First-principles data

Pt, Pt-vacancy-assisted migration of Pt-site Ge, path: the lowest for long-range travel by RPBE (remark: the same calculation in PBEsol missed its lab check) → migration volume (positive if pressure raises the barrier) 2.7 Å³, slope of the migration barrier with tensile biaxial strain in the (111) plane (minimum over orientations) -64 meV/%, slope of the migration barrier with tensile biaxial strain in the (111) plane (maximum over orientations) 19 meV/%, slope of the migration barrier with tensile strain under uniaxial stress along [100] (minimum over orientations) -48 meV/%, slope of the migration barrier with tensile strain under uniaxial stress along [100] (maximum over orientations) 14 meV/%
AsGa, Si_i diffusion, path: the lowest for long-range travel, charge 0 by PBEsol (remark: a rival form or path lies close; the same calculation in r2SCAN missed its lab check) → migration volume (positive if pressure raises the barrier) -2.1 Å³, slope of the migration barrier with tensile biaxial strain in the (001) plane (minimum over orientations) -15 meV/%, slope of the migration barrier with tensile biaxial strain in the (001) plane (maximum over orientations) 60 meV/%, slope of the migration barrier with tensile strain under uniaxial stress along [110] (minimum over orientations) -15 meV/%, slope of the migration barrier with tensile strain under uniaxial stress along [110] (maximum over orientations) 33 meV/%
OZn, Pt_i diffusion, path: the lowest for long-range travel within one plane, charge 0 by HSE06 (remark: a rival form or path lies close; not checked against measurements) → migration volume (positive if pressure raises the barrier) -0.1 Å³, slope of the migration barrier with tensile biaxial strain in the (001) plane -61 meV/%, slope of the migration barrier with tensile strain under uniaxial stress along [100] (minimum over orientations) -41 meV/%, slope of the migration barrier with tensile strain under uniaxial stress along [100] (maximum over orientations) 1 meV/%
theta-Al2O3, O-vacancy-assisted migration of O-site Cl, path: the lowest for long-range travel along one line, charge +1 by r²SCAN (remark: a rival form or path lies close; a doubtful electronic state; not checked against measurements) → migration volume (positive if pressure raises the barrier) 2.0 Å³, slope of the migration barrier with tensile biaxial strain in the (001) plane -7 meV/%, slope of the migration barrier with tensile strain under uniaxial stress along [100] 129 meV/%
Ni (space group Fm-3m), Au migration by the vacancy mechanism, path: the lowest for long-range travel, on Ni's site, paired with a vacancy of Ni by PBEsol (remark: the same calculation in RPBE missed its lab check) → migration volume (positive if pressure raises the barrier) 1.7 Å³, slope of the migration barrier with tensile biaxial strain in the (111) plane (minimum over orientations) -45 meV/%, slope of the migration barrier with tensile biaxial strain in the (111) plane (maximum over orientations) -21 meV/%, slope of the migration barrier with tensile strain under uniaxial stress along [100] (minimum over orientations) -92 meV/%, slope of the migration barrier with tensile strain under uniaxial stress along [100] (maximum over orientations) 44 meV/%
zinc-blende ZnS (space group F-43m), Mg migration by the vacancy mechanism, path: the lowest for long-range travel, on Zn's site, paired with a vacancy of Zn, charge -2 by r²SCAN (remark: a rival form or path lies close; not checked against measurements) → migration volume (positive if pressure raises the barrier) -3.0 Å³, slope of the migration barrier with tensile biaxial strain in the (001) plane (minimum over orientations) -30 meV/%, slope of the migration barrier with tensile biaxial strain in the (001) plane (maximum over orientations) 95 meV/%, slope of the migration barrier with tensile strain under uniaxial stress along [110] (minimum over orientations) -16 meV/%, slope of the migration barrier with tensile strain under uniaxial stress along [110] (maximum over orientations) 68 meV/%
MgO, O-vacancy-assisted migration of O-site N, path: the lowest for long-range travel, charge -1 by HSE06 (remark: a rival form or path lies close; not checked against measurements) → migration volume (positive if pressure raises the barrier) 9.1 Å³, slope of the migration barrier with tensile biaxial strain in the (001) plane (minimum over orientations) -231 meV/%, slope of the migration barrier with tensile biaxial strain in the (001) plane (maximum over orientations) -79 meV/%, slope of the migration barrier with tensile strain under uniaxial stress along [110] (minimum over orientations) -205 meV/%, slope of the migration barrier with tensile strain under uniaxial stress along [110] (maximum over orientations) -15 meV/%
argutite (GeO2), W_i diffusion, path: the lowest for long-range travel along one line, charge +3 by r²SCAN (remark: a rival form or path lies close; not checked against measurements) → migration volume (positive if pressure raises the barrier) -2.4 Å³
zinc-blende GaP (space group F-43m), Zn migration by the vacancy mechanism, path: the lowest for long-range travel, on Ga's site, paired with a vacancy of Ga, charge -4 by HSE06 (remark: the pair may not be bound; a rival form or path lies close; not checked against measurements) → migration volume (positive if pressure raises the barrier) 0.3 Å³, slope of the migration barrier with tensile biaxial strain in the (001) plane (minimum over orientations) -50 meV/%, slope of the migration barrier with tensile biaxial strain in the (001) plane (maximum over orientations) 93 meV/%, slope of the migration barrier with tensile strain under uniaxial stress along [110] (minimum over orientations) -27 meV/%, slope of the migration barrier with tensile strain under uniaxial stress along [110] (maximum over orientations) 60 meV/%
hexagonal La2O3 (space group P-3m1), Pd migration by the interstitial mechanism, path: the lowest for long-range travel within one plane, charge 0 by PBEsol (remark: a rival form or path lies close; not checked against measurements) → migration volume (positive if pressure raises the barrier) -3.9 Å³, slope of the migration barrier with tensile biaxial strain in the (001) plane 20 meV/%, slope of the migration barrier with tensile strain under uniaxial stress along [100] (minimum over orientations) -13 meV/%, slope of the migration barrier with tensile strain under uniaxial stress along [100] (maximum over orientations) 39 meV/%
Ag, Ag-vacancy-assisted migration of Ag-site In, path: the lowest for long-range travel by RPBE (remark: a rival form or path lies close; the same calculation in PBEsol missed its lab check) → migration volume (positive if pressure raises the barrier) 3.7 Å³, slope of the migration barrier with tensile biaxial strain in the (111) plane (minimum over orientations) -23 meV/%, slope of the migration barrier with tensile biaxial strain in the (111) plane (maximum over orientations) -17 meV/%, slope of the migration barrier with tensile strain under uniaxial stress along [100] (minimum over orientations) -46 meV/%, slope of the migration barrier with tensile strain under uniaxial stress along [100] (maximum over orientations) 19 meV/%
W, W-vacancy-assisted migration of W-site Nb, path: the lowest for long-range travel by PBEsol (remark: this method missed its lab check) → migration volume (positive if pressure raises the barrier) 0.6 Å³, slope of the migration barrier with tensile biaxial strain in the (110) plane (minimum over orientations) -72 meV/%, slope of the migration barrier with tensile biaxial strain in the (110) plane (maximum over orientations) 47 meV/%, slope of the migration barrier with tensile strain under uniaxial stress along [100] (minimum over orientations) -7 meV/%, slope of the migration barrier with tensile strain under uniaxial stress along [100] (maximum over orientations) -3 meV/%